Computed values

An O atom (bonded to 1 In, 1 Ga and 1 Zn; 2.75 Å from the defect) at an O vacancy holding one H (charge -1; as H on metal; the missing O was bonded to 2 In and 1 Zn; nearest metals In at 2.1 Å, In at 2.1 Å, Zn at 2.2 Å, Zn at 2.7 Å and Zn at 3.6 Å) in low-density non-crystalline InGaZnO4 (mass density 4.75 g/cm³) was studied in LAK on r2SCAN geometries (remark: such values missed their lab check; a learned potential made the glass; metals trap two of the electrons, and in HSE06 such forms are almost never as stable as charge +1), where its ¹⁷O quadrupole coupling constant (C_Q) equals -4.95 MHz.

A Ga atom (bonded to 4 O at 1.79 to 1.94 Å) in amorphous In-Ga-Zn oxide (In:Ga:Zn = 1:1:2) (defect-free, quenched sample 6) was studied in LAK on r2SCAN geometries (remark: such values missed their lab check; a learned potential made the glass; the sign means little, as η is near 1), where its ⁷¹Ga C_Q equals 14.1 MHz.

Within DFT (r2SCAN), aluminum-site arsenic (As_Al) in rhombohedral perovskite lanthanum aluminium oxide is found to have a Q_Bader(As), q = +2 of 2.94 e and a Q_Bader(As), q = 0 of 1.77 e.

Within transition-state theory on rev-vdW-DF2//r2SCAN+rVV10 (no better than guessing on published processes), the initial uptake of tetrakis(dimethylamido)molybdenum after the inhibitor acetic acid (100 Pa; a layer with a one-molecule gap in each cell wherever it stays) on clean molybdenum (110) versus OH-terminated amorphous SiO2 (4.1 OH/nm²) (precursor at 10 Pa) (remark: this method missed its lab check on sticking probabilities; first steps on ideal surfaces, not a film's selectivity; one patch of a glass that a learned potential made; the limits are for a further step that takes 1 s or no time; the slab has a lower form; this approach missed its lab check on selectivity; uptake on SiO2 is rough) is found to have a lower limit of log_10[R_uptake(Mo(110))/R_uptake(SiO2)] at 150 °C of -1.8 and an upper limit of the common logarithm of the uptake rate on Mo(110) divided by that on SiO2, 150 °C of 4.4.

(La, Sc)-codoped Hf0.5Zr0.5O2 in the antipolar Pbca structure (6.25% and 6.25% cation substitution, respectively, with compensating vacancies at 3.12% of O sites) (stress-free, one quasi-random Hf14Zr14La2Sc2O62 cell) was studied in DFT (r2SCAN) (remark: not checked against measurements), where its calculated energy band gap (counting any defect levels) equals 4.14 eV.

A Si dangling bond (backed by three Si, a model of the Pb1 centre) with added O near the interface of Si4O5N2 on Si(001) (1.1 Å into the Si from interface 2) was studied in DFT (r2SCAN) (remark: one site in one model; one charge is only metastable; a lower structure may be missing; the passivant also bonds to other atoms; a nearby site is lower; a lower state of another sort isn't counted; includes a wider rearrangement of the stack; the same calculation in HSE06 missed its lab check), where its E(+1/0) − E_V, with E_V of Si equals -0.09 eV, its E(+1/-1) − E_V, with E_V of Si equals -0.19 eV and its E(0/-1) − E_V, with E_V of Si equals -0.29 eV.

near-interfacial V_O in an amorphous ZrO2/SiO2 bilayer, both layers amorphous (5.4 Å into the amorphous SiO2 from interface 1, total charge 0, reaction: Si-Si + H2 → Si-H + H-Si) was studied in hybrid DFT (HSE06) (remark: one path at one site in one model; may include a change elsewhere in the stack; not checked against measurements), where its forward reaction barrier equals 2.43 eV, its activation energy of the reverse reaction equals 2.41 eV and its reaction energy ΔE_r (E_FS − E_IS) equals 0.02 eV.

An inhibitor layer of pentanenitrile (bound by BuCN + H* → C5H10N*) on a-Al2O3 (7.2 OH/nm²) (1.11 nm² cell) was studied in rev-vdW-DF2//r2SCAN+rVV10 (remark: r2SCAN+rVV10 missed its lab check on layers' densities and losses; one patch of a glass that a learned potential made; sensitive to the site; the slab has a lower form; this layer may not form), where its incremental reaction energy per molecule from 0 to 0.9 molecules per nm² equals -1.03 eV, its incremental reaction energy per molecule from 0.9 to 1.8 molecules per nm² equals -1.25 eV, its incremental reaction energy per molecule from 1.8 to 2.7 molecules per nm² equals -0.84 eV, its incremental reaction energy per molecule from 2.7 to 3.6 molecules per nm² equals -1.34 eV, its incremental reaction energy per molecule from 3.6 to 4.5 molecules per nm² equals -0.69 eV and its incremental reaction energy per molecule from 4.5 to 5.4 molecules per nm² equals -0.10 eV.

Within DFT (r2SCAN), the indium–vacancy pair (In_Si–V_Si) in elemental silicon (in its lowest form at each charge) is found to have an Ω_rel for q = +1 with E_F at the valence-band maximum of -11.0 Å^3, a relaxation volume (charge state +1, electron reservoir at the CBM) of -13.9 Å^3, a dE_f/dε_∥ ((001) biaxial strain, tension positive, charge state +1, E_F = E_VBM) of 85 meV/%, a strain sensitivity of the defect formation energy under [110] uniaxial tensile stress, signed minimum over orientations (q = +1, Fermi level at VBM) of -1 meV/% and a strain coefficient of the formation energy (tension positive) for uniaxial loading along [110] with free lateral relaxation, most positive over orientations, charge +1, Fermi level at E_V of 80 meV/%.

an intermediate of the gas-phase ligand exchange TiCpCl3 + BH3 → TiHCpCl2 + BH2Cl (singlet, with both the old and the new bonds) was studied in PBE0-D3(BJ)//ωB97X-D3(BJ) (remark: not checked against measurements), where its H_rel (298 K, separated reactants as zero) equals -66.5 kJ mol⁻¹.

Within r2SCAN+rVV10, the reaction O-SiH(NMe2)2* + H2O + H2O → O-SiH(NMe2)(OH)* + HNMe2 + H2O (co-reactant's ligand exchange; following O-H* + SiH(NMe2)3 → O-SiH(NMe2)2* + HNMe2; the grafted Si is bonded to one O of the surface) on SiO2(101) surface (α-cristobalite) bearing 4.9 OH/nm² as single silanols (1.63 nm² cell) (remark: this method missed its lab check on barriers) is found to have a barrier height referenced to the adsorbed state of 0.94 eV, a saddle-point energy relative to the separated reactants of -0.43 eV, an E_a,rev (from adsorbed products) of 0.75 eV and a ΔE‡_overall, largest rise from any state to a subsequent one, desorption step included of 1.20 eV.

the ionizing collision of an electron with a free CH2BrI molecule producing CHBrI + H⁺ + 2e was studied in CCSD(T)//ωB97X-D3(BJ), where its thermodynamic threshold (T = 0 K) equals 17.70 eV.